## reaction Rh(MeCp)(chd)(g) + 12 NH3(g) → Rh(s) + 12 HCN(g) + 39/2 H2(g), chd: 1,3-cyclohexadiene
ωB97M(2) with measured sublimation enthalpies results
remark: the same calculation in ωB97M-V missed its lab check
enthalpy of reaction at 298 K: 20.87 eV

## H-passivated Si(100)-2×1 surface made up of H–Si–Si–H dimers, gain peak (mostly the N-C stretch of CH2 bonded to C and N) in the infrared difference spectrum (after less before, reacting groups only, field normal to the surface, 20 cm-1 line width) of the step Si-H* + Hf(NEtMe)4 → Si-Hf(NEtMe)3* + HNEtMe, lateral cell size 1.2 nm²
r2SCAN+rVV10 results
remark: not checked against measurements; this method's intensities are noisy on Si and Ge, and weak ones by twofold or more; the product may have lower forms
gain in integrated IR intensity per cell, taken as that of one line of matching height: 18 km/mol

## the gas-phase dissociation RuI(CO)4⁻ → Ru(CO)4 + I⁻
ωB97M-V//ωB97X-D3(BJ) results
remark: not checked against measurements
E_diss at 0 K: 1.70 eV

## a-InGaZnO4 model prepared by cooling at 270 K/ps, Zn atom (bonded to 3 O; 3.95 Å from the defect) at an O vacancy (charge 0; the missing O was bonded to 1 Ga and 2 Zn; nearest metals Ga at 1.5 Å, Zn at 1.7 Å, Zn at 1.9 Å, Ga at 2.7 Å and Ga at 2.7 Å)
r²SCAN results
remark: not checked against measurements; a learned potential made the glass; includes a lasting rearrangement of the glass; with the core hole its sign may differ
initial-state zinc 1s core-electron binding energy minus its mean value in the film without defects: 0.97 eV
initial-state zinc 1s core-electron binding energy minus that of the same atom without the defect: -0.04 eV

## wurtzite GaN with Mg on 12.5% of the cation sites and Ti on 12.5% of the cation sites, stress-free, one quasi-random Ga36Mg6Ti6N48 cell, single domain
HSE06 results
remark: not checked against measurements
elastic constant C11: 320 GPa
elastic constant C12: 132 GPa
elastic constant C13: 106 GPa
elastic constant C33: 311 GPa
elastic constant C44: 88 GPa

## ferroelectric LiNbO3 in R3c, Ta on Nb's site, with the pure elements as reservoirs
r2SCAN with HSE06 band edges results
remark: not checked against measurements
formation energy for EF in the middle of the band gap: -0.75 eV
most stable charge state with the Fermi level at midgap: 0.00 e

## Ni(Me-amd)2/Si2H6 thermal ALD process for NiSi on the Ni/Si-terminated NiSi(111) surface, doses: 10 Pa for 2 s then 100 Pa for 10 s, with 5 s purges, Me-amd: N,N'-dimethylacetamidinate
a mean-field microkinetic model on optB88-vdW//rev-vdW-DF2 (worse than guessing on published processes) results
remark: this model missed its lab check; growth from the precursor alone may be false; the precursor already loosens a ligand as it lands; the model has no sink for the precursor's carbon, so any that stays limits growth; saturation is unsure, as dense layers rebuild the surface; unlimited, CVD-like growth from an endless supply of gas, off the film's composition, with solid C favoured
net Ni deposition per ALD cycle at 200 °C: 1.1 atoms/nm²
net Si deposition per ALD cycle at 200 °C: 2.2 atoms/nm²

## [MoO3Cl]− in water, singlet with a tetrahedral ligand arrangement
ωB97M-V/SMD//B3LYP-D4 with no outer waters results
Mo partial atomic charge (IAO): 1.74 e
Cl ligand charge (IAO): -0.48 e
avg. O(oxo) IAO charge: -0.75 e

## adsorbed CH3CH2C on Si-terminated NiSi2(111)
RPBE//rev-vdW-DF2 results
remark: the same calculation in rev-vdW-DF2 missed its lab check
formation energy w.r.t. CH4(g) + H2(g): 3.95 eV

## reaction of H3PO4(aq) with the low-k SiOCH model cluster Si(CH3)2(OH)-OSi(OH)3 that cleaves the Si–O bond, explicit solvation by 3 extra waters, 1 molar etchant, direct channel, not via an adduct
ωB97M-V/SMD//B3LYP-D4 results
remark: this method missed its lab check; a structure keeps a stray imaginary mode
electronic complexation energy (reactant complex minus separated reactants): -67.4 kJ/mol

## NiCp adsorbed on Al/Ni-terminated NiAl(110) precovered with 0.6 Ni(Cp) per nm², simulation cell of 1.64 nm² in the surface plane
RPBE//rev-vdW-DF2 results
remark: the same calculation in rev-vdW-DF2 missed its lab check on clean surfaces
formation energy referenced to solid Ni and gas-phase CH4 and H2: 6.23 eV

## dissociation of BClBr2⁻ into BClBr⁻ and Br in the gas phase
ωB97M-V//ωB97X-D3(BJ) results
remark: not checked against measurements
E_diss at 0 K: 3.36 eV

## amorphous 5:1:6 indium-gallium-zinc oxide, O atom (bonded to 2 In, 1 Ga and 1 Zn; 3.80 Å from the defect) at interstitial H (charge -1; as H on metal; nearest metals In at 2.1 Å, In at 2.2 Å, In at 2.2 Å, In at 2.9 Å and Zn at 2.9 Å)
LAK on r2SCAN geometries results
remark: such values missed their lab check; a learned potential made the glass; usually not the lowest form at this charge
¹⁷O QCC (C_Q): 0.97 MHz

## a free-standing (0001) film of 3 cation layers cut from wurtzite (P63mc) ZnO, bare, faces named by its polarization as cut
r2SCAN+rVV10 results
remark: not checked against measurements; the film left that phase as it relaxed, and what it became depends on the search
surface excess stress per side of the slab, parallel to the 3.23 Å cell axis (negative if compressive): -5.52 N/m
excess stress per surface transverse to the 3.23 Å cell edge (positive values tensile): -5.52 N/m
excess shear stress per face along the 3.23 Å cell edge (absolute value): 0.00 N/m

## MeSH adsorbed on TiN(111), with a full layer of O in the places of the next N, molecular adsorbate, areal density 1.08 nm⁻²
rev-vdW-DF2 results
remark: an idealized termination
closest bonding distance of adsorbate S to surface Ti: 2.70 Å

## rock-salt MgO with 8 Sr for Mg in 16 formula units, one quasi-random cell, stress-free
PBEsol results
remark: not checked against measurements
energy relative to 0.5 rock-salt MgO + 0.5 rock-salt SrO: 373.2 meV per formula unit